DFT results

## CaF2-type cobalt disilicide, Ag_{Co}
DFT-PBEsol results
remark: not checked against measurements
change in formation energy at a hydrostatic volume change of -1.5%: 210 meV
change in formation energy at a hydrostatic volume change of +1.5%: -204 meV
change in formation energy at -2% biaxial strain in the (001) plane: 179 meV
change in formation energy at +2% biaxial strain in the (001) plane: -255 meV
change in formation energy at -1% strain under uniaxial stress along [100]: 29 meV
change in formation energy at +1% strain under uniaxial stress along [100]: -37 meV